DFT results

compound; symmetry; system; functional; result
CuLaO3; No. 167; Mg(La) defect, Mg doping level: 25%; DFT (PBEsol); D(E) averaged from about 0.4 eV below to about 0.4 eV above EF 0.302 states/eV per atom
GaZn2Sc; No. 123; -; DFT-LDA; D(E) averaged from about 0.4 eV below to about 0.4 eV above EF 0.564 states/eV per atom
WAl5; P6322; Sb substituting for Al (site 1 of 3), 1 in 30; r2SCAN meta-GGA; D(E) averaged from about 0.4 eV below to about 0.4 eV above EF 0.227 states/eV per atom
In3Rh2Ti3; No. 189; Nb(Ti) defect, site fraction 1/9; r2SCAN meta-GGA; D(E) averaged from about 0.4 eV below to about 0.4 eV above EF 0.608 states/eV per atom
Ni3Pd3Co4; No. 156; In(Pd) defect (site 1 of 3), In doping level: 8.33%; r2SCAN meta-GGA; "D(E) averaged from about 0.4 eV below to about 0.4 eV above EF 0.963 states/eV per atom; spin polarization near EF -67.34 %; net magnetic moment of the simulation cell (spin only) 42.5 μB; largest on-site spin moment 2.120 μB"
InZnAg5; No. 123; Sn(In) defect, site fraction 1/4; HSE06 hybrid DFT; D(E) averaged from about 0.4 eV below to about 0.4 eV above EF 0.302 states/eV per atom
Ni3Bi2Se2; I213; neutral Ni-on-Se antisite, 28-atom cell; HSE06 hybrid DFT; D(E) averaged from about 0.4 eV below to about 0.4 eV above EF 0.300 states/eV per atom
CuMn2Ge; No. 123; -; r2SCAN meta-GGA; "D(E) averaged from about 0.4 eV below to about 0.4 eV above EF 0.651 states/eV per atom; spin polarization near EF -32.71 %; largest on-site spin moment 3.341 μB"
Ir7Zr; No. 225; neutral H(i) defect, supercell of 32 atoms; mBEEF; D(E) averaged from about 0.4 eV below to about 0.4 eV above EF 0.694 states/eV per atom
V3S4; No. 176; Br(S) defect (4-fold site), Br doping level: 6.25%; SCAN+rVV10; D(E) averaged from about 0.4 eV below to about 0.4 eV above EF 0.440 states/eV per atom
VTi7Si8; No. 47; Hf(Ti) defect (site 5 of 5), Hf doping level: 7.14%; HSE06 hybrid DFT; D(E) averaged from about 0.4 eV below to about 0.4 eV above EF 0.440 states/eV per atom
FeZr6Sb2; No. 157; Sc(Zr) defect (14-fold site), site fraction 1/18; r²SCAN+SOC; D(E) averaged from about 0.4 eV below to about 0.4 eV above EF 0.910 states/eV per atom
ZrTiSe4; P2/m; Re substituting for Ti, 1 in 4; MGGAC; "D(E) averaged from about 0.4 eV below to about 0.4 eV above EF 0.099 states/eV per atom; spin polarization near EF -9.59 %; net magnetic moment of the simulation cell (spin only) 3.01 μB; largest on-site spin moment 2.141 μB"
Ba8Pd3Cu; R-3m; Ni substituting for Pd, 1 in 6; HSE06 hybrid DFT; D(E) averaged from about 0.4 eV below to about 0.4 eV above EF 0.649 states/eV per atom
Zn6Ir3Mg2; No. 12; -; DFT-LDA; D(E) averaged from about 0.4 eV below to about 0.4 eV above EF 0.392 states/eV per atom
HfZnLaAs3; No. 11; -; optB88-vdW; D(E) averaged from about 0.4 eV below to about 0.4 eV above EF 0.133 states/eV per atom